Calculated properties

ZrPt3Se8 (C2/m), -3% uniaxial strain along [001]; PBE+D3(BJ); distance from Pt to its farthest first-shell neighbor: 2.594 Å; average transverse strain: 1.271 %
Ni-Al-Sn compound Ni₇Al₂Sn₂ (P6̄m2, no. 187); LDA; DOS within ~0.4 eV of EF: 0.557 states/eV per atom
hafnium zirconium titanium oxide HfZr₂TiO₈ (P4̄2m, no. 111), -0.75% uniaxial strain along [001]; SevenNet-l3i5 (machine-learned potential); mean atomic volume: 11.1 Å3/atom
yttrium indium nitride Y₄InN₅ (Immm, no. 71), on the lattice of Sc4InN5; PBEsol (remark: doubtful: the gap is so narrow that the bands may be inverted); orientationally averaged effective hole mass (harmonic average): 0.471 m_0
potassium tantalum bismuth oxide K₂TaBiO₆ (P4/mmm, no. 123); revTPSS; mean atomic volume: 13.9 Å3/atom
calcium hafnium cadmium antimonide CaHfCd₄Sb₄ (P2/m, no. 10); MACE-MPA-0 (machine-learned potential) (remark: doubtful: it relaxed to a cell whose proportions differ from the given one's by over 8%); arithmetic mean of the Voigt and Reuss shear moduli: 7.88 GPa; aggregate Young's modulus Y (VRH): 22.35 GPa
hafnium vanadium carbide HfV₄C₃ (P6₃/mmc, no. 194), at 7.5 GPa; r2SCAN; dilatation ΔV/V: -3.119 %
Ti₅CN₄ (Immm, no. 71); PBE; distance from N to its farthest first-shell neighbor: 2.155 Å
CaScBiTe₂Se₂ (P2/m, no. 10); PBE; orientationally averaged effective hole mass (harmonic average): 0.389 m_0
PbSi₂C₃ (P6₃mc, no. 186), +3% biaxial strain in the (11-20) plane; HSE06@PBE; calculated Eg: 0.94 eV
Mg2Cd2SSeTe2 (Pmm2); HSE06@PBE; calculated smallest valence-to-conduction band gap at the same k-point: 1.839 eV
beta-NiAl; EAM (force field); polycrystalline P-wave velocity: 4.972 km s⁻¹; polycrystalline shear wave velocity: 2.134 km s⁻¹; Debye temperature ΘD from the average sound velocity: 302.8 K